Simulation summary

r²SCAN ΔSCF on r²SCAN+rVV10 geometries run on bare monoclinic HfO2(001), surface Hf atom (bonded to 6 O, and to Cl of the adsorbate; 1.1 Å below the adsorbate-free surface's top heavy atom; one of 2 alike) beside intact adsorbed Si2Cl6, coverage 0.95 per nm² (remark: its lab check passed, but had no case like this; the surface is metastable, as it has a lower form; its calibration, in a metal, may not carry over; at best metastable, as a reacted form is lower; less sure for a transition metal in a compound) finished: core-level Hf 4f7/2 binding energy (from the vacuum level of the adsorbate-free surface, calibrated to one measured line) = 22.34 eV